Calculated properties

cubic Au (110) on a cubic SrF2 (111) substrate, coincidence cell 3 by r2SCAN+rVV10 with HSE06 band edges (remark: this method failed a lab check: a barrier's change between two metals on one substrate) -> φ_Bn 4.03 eV, φ_Bp 5.04 eV
interface of In0.3125Al0.6875As0.5625P0.4375 with AlAs, (001) orientation, at the in-plane lattice constant of GaAs by HSE06+SOC -> barrier height for electrons going from In0.3125Al0.6875As0.5625P0.4375 to AlAs -0.0444 eV, barrier height for holes going from In0.3125Al0.6875As0.5625P0.4375 to AlAs 0.0665 eV, calculated E_g(In0.3125Al0.6875As0.5625P0.4375) 1.95 eV, calculated E_g(AlAs) 1.97 eV
Fd-3m LaNi2(110) on I-42m Cu2ZnGeS4(110), fit 2 by r2SCAN+rVV10 (remark: this method failed a lab check: work of separation) -> W_sep 2.65 J m⁻²
Pmmn Cu3Al(100) on P63/mmc Ti(0001) by r2SCAN+rVV10 -> W_sep 3.97 J m⁻², shortest interatomic distance across the interface 2.50 Å, interfacial contact potential 0.232 eV
tetragonal WSi2 (101)/rhombohedral Sr3P2O8 (01-15), coincidence cell 2 by r2SCAN+rVV10 (remark: this method failed a lab check: work of separation) -> W_sep 0.710 J m⁻²
monolayer WSe2 stacked on monolayer ZrSe3 by r2SCAN+rVV10 -> binding energy between the layers 17.2 meV/Å², separation between the two sheets 3.53 Å, interface dipole Δ 0.00274 eV
monoclinic In2Si2O7 (110)/orthorhombic FeAs2 (010) by r2SCAN+rVV10 -> W_sep 0.485 J m⁻², shortest interatomic distance across the interface 1.83 Å, interface dipole Δ -0.0283 eV
orthorhombic Ag3Sn (100)/orthorhombic CaNb2O4 (010) by r2SCAN+rVV10 -> shortest interatomic distance across the interface 3.13 Å, interface dipole Δ 2.24 eV
cubic ZrO2 (110)/orthorhombic Si2CN4 (100) by r2SCAN+rVV10 -> W_sep 2.10 J m⁻², shortest interatomic distance across the interface 1.64 Å, interface dipole Δ -2.51 eV
tetragonal InGaAs2 (100) [zincblende (110)]/tetragonal CuGaS2 (110) interface by r2SCAN+rVV10 with HSE06 band edges -> barrier height for holes going from InGaAs2 to CuGaS2 0.641 eV, barrier height for electrons going from CuGaS2 to InGaAs2 -0.984 eV
cubic CaS (100)/cubic Si (100) interface, coincidence cell 3 by r2SCAN+rVV10 with HSE06 band edges -> barrier height for holes going from CaS to Si -2.08 eV, barrier height for electrons going from Si to CaS 0.199 eV
cubic Ag (111)/cubic TmNiSb (110) by r2SCAN+rVV10 -> shortest interatomic distance across the interface 2.64 Å, interface dipole Δ 0.724 eV
tetragonal MnAl (001)/cubic TiC (100) by r2SCAN+rVV10 -> W_sep 2.86 J m⁻², shortest interatomic distance across the interface 2.05 Å
cubic CdO (100)/trigonal SiO2 (10-11) interface, coincidence cell 2 by r2SCAN+rVV10 with HSE06 band edges -> barrier height for holes going from CdO to SiO2 1.53 eV, barrier height for electrons going from SiO2 to CdO -5.45 eV
Os/ZnSe (110) stack by r2SCAN with HSE06 band edges (remark: this method failed a lab check: a barrier's change between two contacts on one III–V crystal; this method failed a lab check: a barrier's change between two nitrides or other such compounds on Si or Ge) -> φ_Bn 0.799 eV, φ_Bp 1.49 eV
orthorhombic YSi (001)/cubic SrZrO3 (100), coincidence cell 2 by r2SCAN+rVV10 -> shortest interatomic distance across the interface 2.27 Å, interface dipole Δ 0.839 eV
Fm-3m Au(111) on Pnma SrTa2O6(100) by r2SCAN+rVV10 (remark: this method failed a lab check: work of separation) -> W_sep 0.560 J m⁻²
Cmcm Sr3Sn2O7(100) on Pm-3m SrTiO3(110), fit 2 by r2SCAN+rVV10 -> W_sep 0.947 J m⁻², shortest interatomic distance across the interface 1.81 Å, interface dipole Δ -2.80 eV
rhombohedral NaScO2 (0001)/hexagonal MoS2 (0001) by r2SCAN+rVV10 -> W_sep 0.419 J m⁻², shortest interatomic distance across the interface 2.98 Å, interface dipole Δ -2.34 eV
monolayer Mo0.75W0.25S2 stacked on monolayer PtTeSe by r2SCAN+rVV10 -> binding energy between the layers 16.1 meV/Å², separation between the two sheets 3.38 Å, interface dipole Δ -0.0423 eV
Im-3m Na(100) on I-4 Cu2ZnGeTe4(001) by r2SCAN+rVV10 -> shortest interatomic distance across the interface 2.80 Å, interface dipole Δ -2.31 eV
R-3m Ge4As2Te7(0001) on P63/mmc WSe2(0001) by r2SCAN+rVV10 with HSE06 band edges -> barrier height for holes going from Ge4As2Te7 to WSe2 0.355 eV, barrier height for electrons going from WSe2 to Ge4As2Te7 -0.896 eV
trigonal Se (10-10)/tetragonal CuAlS2 (101) by r2SCAN+rVV10 -> W_sep 0.408 J m⁻², shortest interatomic distance across the interface 2.36 Å, interface dipole Δ -0.399 eV
Ga3Ir on a ZrO2 substrate by r2SCAN (remark: a learned potential made the glass) -> vacuum work function of the electrode cleaved from the insulator 4.18 eV, unrelaxed work of separation 0.823 J m⁻²
Pbam Y4C5(110) on P-1 Ca2V2O7(101) by r2SCAN+rVV10 -> shortest interatomic distance across the interface 2.25 Å, interface dipole Δ 0.0976 eV
Fdd2 Y3Ge5(011) on P63/mmc Hf(10-11) by r2SCAN+rVV10 -> W_sep 3.06 J m⁻², shortest interatomic distance across the interface 2.66 Å, interfacial contact potential 0.420 eV
Cd3Ti on amorphous ZrO2 by r2SCAN (remark: a learned potential made the glass) -> vacuum work function of the electrode cleaved from the insulator 3.59 eV, unrelaxed work of separation 1.50 J m⁻²
Ca3Zr on a ZrO2 substrate by r2SCAN with HSE06 band edges (remark: a learned potential made the glass; doubtful) -> φ_Bp 4.33 eV
cubic AlAs (110)/cubic AlP (110) interface by r2SCAN+rVV10 with HSE06 band edges -> barrier height for holes going from AlAs to AlP 0.718 eV, barrier height for electrons going from AlP to AlAs 0.433 eV
cubic Ni (111)/hexagonal Cr2AlC (0001) by r2SCAN+rVV10 -> shortest interatomic distance across the interface 2.30 Å
Fm-3m Au(111) on P-3m1 SrMg2As2(0001) by r2SCAN+rVV10 with HSE06 band edges (remark: this method failed a lab check: a barrier's change between two metals on one substrate) -> φ_Bn 1.03 eV, φ_Bp 0.831 eV
P42/mmc PtS(101) on Pm-3m BaSnO3(110) by r2SCAN+rVV10 with HSE06 band edges -> barrier height for holes going from PtS to BaSnO3 1.87 eV, barrier height for electrons going from BaSnO3 to PtS 0.856 eV